Calculated properties

HfO2 in Pca21, N on O's site next to Sc on Hf's site, charge +1, spin 1/2, on the O site with 3 Hf at a mean 2.10 Å, about C1 symmetry, nucleus: Sc with 6 O at 1.99 to 2.27 Å and 1 N at 2.08 Å, part of the defect, 2.08 Å from the atom with the most spin by HSE06 (remark: the electron may be partly the host's own) -> site spin magnetisation (Voronoi-cell integration) 0.001 electrons, spin-up minus spin-down s occupation in the atom's PAW sphere -0.001 electrons, d-orbital spin population in the atom's PAW sphere -0.001 electrons